Calculated properties

According to DFT-PBEsol, Ag2SSnTe3Zn (space group Cm) has an atomic volume of 28.7 Å³ per atom.